Calculated properties

Cs4RbAgO2Te (P4/mmm)
functional: r²SCAN
V/N: 38.2 Å3/atom

La4Lu2O9 (P-3m1)
functional: PBEsol
softest optical mode frequency at q = 0 (negative if unstable): 47.61 cm⁻¹
mean high-frequency relative permittivity: 4.828
zero-frequency electronic refractive index (directional average): 2.197
double refraction (ne − no): -0.028

CdBiS2I (C2/m)
functional: LDA
remark: without LO-TO splitting
highest Γ-point phonon frequency: 293 cm⁻¹

Cs3RbN6Cl2 (P4)
functional: PBEsol
me*: 0.79 m0

Zr6BSi2 (P-62m)
functional: OFR2
V/N: 18.4 Å3/atom

ordered Hf0.5Ti0.5Au (P4mm)
functional: LDA
V/N: 17.2 Å3/atom

Ru2TaNbN4 (P3m1)
functional: HSE06
remark: doubtful: it includes the strain energy of another functional's geometry
ΔEf: -0.18 eV per atom

Rh3Cd2Sb (P-3m1), lattice fixed to that of Rh3Zn2Sb
functional: HSE06
average DOS within approximately ±0.2 eV of the Fermi level: 0.384 states/eV per atom

Pt2AgZn (Pmm2)
functional: PBEsol
ΔEf: -0.19 eV per atom

KScSe2 (R-3m)
functional: HSE06+BSE
binding energy of the lowest zero-momentum exciton: 0.409 eV

BaAs (P-6m2)
functional: PBEsol
softest optical mode frequency at q = 0 (negative if unstable): 82.14 cm⁻¹

Sc2SbAsO6 (R3m)
functional: MACE-MPA-0 (machine-learned potential)
bulk modulus: 83 GPa

Zr3S4Te2 (P-3m1), (0001) plane strained biaxially by +0.5%
functional: r2SCAN+rVV10
remark: without LO-TO splitting
highest Γ-point phonon frequency: 319 cm⁻¹

Pb5Si3 (Amm2)
functional: r²SCAN
V/N: 32.4 Å3/atom

Ni2Cu3Al3 (P-62m)
functional: r²SCAN
intrinsic resistivity at 300 K: 7.9 μΩ cm

NdNi4Ag (F-43m)
functional: PBEsol+SOC
remark: doubtful: the run may have ended in a false, metastable or unconverged electronic or spin state
average DOS within approximately ±0.2 eV of the Fermi level: 2.825 states/eV per atom
highest spin magnetic moment among all atomic sites: 0.018 μ_B

La4Al4SeS (C2/m)
functional: r²SCAN
V/N: 26.4 Å3/atom

SrPbHf2O6 (Imm2), uniaxial strain ε = -1% along [001]
functional: r²SCAN
softest optical mode frequency at q = 0 (negative if unstable): 32.25 cm⁻¹
mean high-frequency relative permittivity: 4.904
zero-frequency electronic refractive index (directional average): 2.215

ordered Sn0.25Si0.25Ge0.5 (R3m), (0001) plane strained biaxially by +1.5%
functional: GFN1-xTB (tight binding)
V/N: 25.8 Å3/atom

Nb2B (R-3m)
functional: r²SCAN
volumetric mass density: 7.633 g/cm³
⟨dNN⟩: 2.380 Å
unit-cell parameter a: 3.013 Å
lattice constant c: 32.64 Å
avg. 1NN shell distance (Nb site): 2.828 Å

ZnSnSb2 (I-42d), +2.4% biaxial strain in the (001) plane
functional: r²SCAN
lattice strain perpendicular to the (001) planes: -2.304 %

Cs2MnCl4Br2 (I4/mmm)
functional: PBEsol
bulk modulus: 11 GPa

KBrCl2 (P63/mmc)
functional: PBEsol
calculated direct band gap: 2.416 eV

CaCoAgGe2 (F222)
functional: HSE06
calculated VBM–CBM gap: 0.00 eV